Calculated properties

formula  symmetry  system  theory  remark  result
D019 Ti3In  P63/mmc  (10-10) surface, 5.1 Å film  PET-OMat-S (machine-learned potential)  -  surface energy per unit area 1.46 J/m²
U$_2$N$_3$ (uranium nitride)  P$\bar{3}$m1, No. 164  (0001)-oriented surface, 17.0 Å film  rVV10  -  surface energy per unit area 1.43 J/m²
Ti-Ta-Ru compound Ti$_2$TaRu$_3$  Cmmm, No. 65  (100)-oriented surface, 8.7 Å film  DFT (LDA)  doubtful: it includes the strain energy of another functional's geometry  surface energy per unit area 2.75 J/m²
Ir3Sn4  R-3m  (10-11) surface, 10.7 Å film  HISS  doubtful  electronic DOS in a window of about ±0.2 eV centered on the Fermi energy 0.394 states/eV per atom